Calculated properties

Task: estimate the r2SCAN ΔSCF result for an O atom (bonded to 3 Al at 1.76 to 2.13 Å; 3.8 Å into the amorphous Al2O3 from the electrode's outer plane) in a stack of sandwich of non-crystalline Al<sub>2</sub>O<sub>3</sub> between TiN(001) slabs (oxygen content raised by 5.2 atoms per nm²) (remark: atoms' shifts narrowly missed their lab check; one small model of the interface; the stack has a lower, rebuilt form; the oxide's binding energies are probably too high).
Answer: O 1s core-electron binding energy (CEBE) from the Fermi level, with one-line calibration to experiment 530.54 eV

Q: What does r2SCAN on r2SCAN+rVV10 geometries give for a Si atom (bonded to 2 F, and to 2 Ni of the surface) of intact adsorbed SiF2 on pristine NiAl(110) (coverage 1.08 per nm²)?
A: The Q<sub>Bader</sub> of Si (ground state) is 1.77 e, the Bader charge on core-ionised Si, counting the hole's positive charge is 1.17 e and the number of electrons gained by the adsorbate on core-hole formation from Bader analysis, which overestimates the charge transfer is 1.45.